Computed values

[rev-vdW-DF2] CH3 adsorbed on Al/Cu-terminated η2-CuAl(001) (axes b < c < a): adsorption-induced change in zero-point energy = 0.13 eV, net Bader charge of the adsorbate = -0.72 e, work function shift on adsorption at 1 adsorbate per 1.23 nm² = 0.15 eV, highest harmonic vibrational frequency of the adsorbate = 2998 cm-1
[rev-vdW-DF2] CH2CHCCH adsorbed on the TiSi2 (131) facet terminated by silicon and titanium (C54 structure, a axis shortest, c axis longest): adsorption-induced change in zero-point energy = 0.03 eV, net Bader charge of the adsorbate = -2.12 e, work function shift on adsorption at 1 adsorbate per 1.11 nm² = -0.05 eV, highest harmonic vibrational frequency of the adsorbate = 3131 cm-1
[rev-vdW-DF2] HCHO/Ir(100) adsorption system: adsorption-induced change in zero-point energy = 0.01 eV, net Bader charge of the adsorbate = -0.54 e, work function shift on adsorption at 1 adsorbate per 1.19 nm² = -0.32 eV, highest harmonic vibrational frequency of the adsorbate = 2919 cm-1
[rev-vdW-DF2] AlH(N(CH3)2)2 adsorbed on Al/Ru-terminated RuAl(110): adsorption-induced change in zero-point energy = -0.05 eV, net Bader charge of the adsorbate = 0.26 e, work function shift on adsorption at 1 adsorbate per 1.01 nm² = -0.99 eV, highest harmonic vibrational frequency of the adsorbate = 3059 cm-1
[rev-vdW-DF2] adsorbed C2H4 on Hf/N-terminated HfN(100): adsorption-induced change in zero-point energy = -0.03 eV, net Bader charge of the adsorbate = -1.09 e, work function shift on adsorption at 1 adsorbate per 1.03 nm² = 0.57 eV, highest harmonic vibrational frequency of the adsorbate = 2890 cm-1
[rev-vdW-DF2] CH3CH2CH2CH3/Rh(100) adsorption system: adsorption-induced change in zero-point energy = -0.06 eV, net Bader charge of the adsorbate = -0.01 e, work function shift on adsorption at 1 adsorbate per 1.16 nm² = -0.50 eV, highest harmonic vibrational frequency of the adsorbate = 2999 cm-1
[rev-vdW-DF2] adsorbed CH2CHCCH on Si/Ti-terminated Ti5Si3(0001) (remark: the program warned about an electronic state): adsorption-induced change in zero-point energy = 0.06 eV, net Bader charge of the adsorbate = -1.77 e, work function shift on adsorption at 1 adsorbate per 1.44 nm² = -0.27 eV, highest harmonic vibrational frequency of the adsorbate = 3127 cm-1
[rev-vdW-DF2] Al(N(CH3)2)I2 adsorbed on Al-terminated D0₂₃-ZrAl3(110) (remark: some starts fell apart, so it may be short-lived): adsorption-induced change in zero-point energy = 0.02 eV, net Bader charge of the adsorbate = -1.13 e, work function shift on adsorption at 1 adsorbate per 1.47 nm² = -0.08 eV, highest harmonic vibrational frequency of the adsorbate = 3026 cm-1
[rev-vdW-DF2] MoO2I surface species on tetragonal MoSi2(110) with Mo and Si in the outermost layer: adsorption-induced change in zero-point energy = 0.02 eV, net Bader charge of the adsorbate = -1.18 e, work function shift on adsorption at 1 adsorbate per 1.25 nm² = 0.37 eV, highest harmonic vibrational frequency of the adsorbate = 675 cm-1
[rev-vdW-DF2] NO adsorbed on the Al-terminated Ni2Al3(10-11) surface: adsorption-induced change in zero-point energy = 0.05 eV, net Bader charge of the adsorbate = -2.53 e, work function shift on adsorption at 1 adsorbate per 1.21 nm² = 0.20 eV, highest harmonic vibrational frequency of the adsorbate = 662 cm-1
[rev-vdW-DF2] atomic F adsorbate on the NiAl(100) surface with Al termination: adsorption-induced change in zero-point energy = 0.05 eV, net Bader charge of the adsorbate = -0.91 e, work function shift on adsorption at 1 adsorbate per 1.0 nm² = 0.33 eV, highest harmonic vibrational frequency of the adsorbate = 563 cm-1
[rev-vdW-DF2] Al(CH3)F2/Pt(111) adsorption system (remark: a bond is so stretched that an adsorbate may be little more than its pieces): adsorption-induced change in zero-point energy = 0.03 eV, net Bader charge of the adsorbate = 0.64 e, work function shift on adsorption at 1 adsorbate per 1.29 nm² = 0.29 eV, highest harmonic vibrational frequency of the adsorbate = 3030 cm-1